Computed values

According to HSE06 hybrid DFT, ZrPtGe (space group F-43m) has a calculated lowest direct bandgap of 2.516 eV.
According to DFT (PBE), the (001) surface of karrooite (magnesium dititanate) (10.0-Å-thick slab) has a calculated lowest direct bandgap of 2.587 eV. As measured, bulk MgTi2O5 (Cmcm) has a band gap of 3.6 eV (298 K).